Computed values

Task: estimate the r2SCAN+rVV10 result for the (0001) surface of Al2S3 (R32).
Answer: ionization energy 5.31 eV

Task: estimate the r2SCAN+rVV10 result for the (1 3 1̄) Al1 Ba1 Mg2 Sb3 surface (C2/m, #12).
Answer: ionization energy 4.12 eV

Task: estimate the r2SCAN meta-GGA result for the (101̄2) Ca2 Mg1 O3 surface (P3̄m1, #164).
Answer: ionization energy 4.43 eV

Task: estimate the r2SCAN meta-GGA result for the (1 1 0) O3 Po1 Sr1 surface (P2₁2₁2₁, #19).
Answer: ionization energy 4.11 eV

Task: estimate the r2SCAN meta-GGA result for the (0 0 1) O12 Pd1 Zn10 surface (C2/m, #12).
Answer: ionization energy 5.58 eV

Q: What does r2SCAN+rVV10 give for the (01-12) surface of GdO (R-3m)?
A: The ionization energy is 2.87 eV.

Q: What does r2SCAN meta-GGA give for the (1 0 0) Hf1 Nb2 O6 surface (P4₂/mnm, #136)?
A: The ionization energy is 4.79 eV.

Task: estimate the r2SCAN meta-GGA result for the (311) surface of Mg6Hf9N16 (C2/m).
Answer: ionization energy 4.28 eV

Q: What does r2SCAN+rVV10 give for the (0001) surface of MgGa2Se4 (R-3m)?
A: The ionization energy is 5.28 eV.

Q: What does r2SCAN meta-GGA give for the (101̄0) facet of scandium aluminate (ScAlO₃) (P6₃/mmc, #194)?
A: The ionization energy is 5.81 eV.

Q: What does r2SCAN meta-GGA give for the (1 1 0) facet of zinc silicon nitride (ZnSiN₂) (Pca2₁, #29)?
A: The ionization energy is 5.31 eV.

Task: estimate the r2SCAN meta-GGA result for the (101̄0) facet of indium nitride (InN).
Answer: ionization energy 5.23 eV

Task: estimate the r2SCAN+rVV10 result for the (112) surface of CeThO4 (I41/amd).
Answer: ionization energy 6.34 eV

Q: What does r2SCAN+rVV10 give for the (101̄4) K1 S2 Y1 surface (R3̄m, #166)?
A: The ionization energy is 5.05 eV.

Q: What does r2SCAN+rVV10 give for the (010) surface of Nb6I13F (Aea2)?
A: The ionization energy is 5.28 eV.

Q: What does r2SCAN+rVV10 give for the (7 1 1) Ca3 F16 Mg5 surface (C2/c, #15)?
A: The ionization energy is 8.28 eV.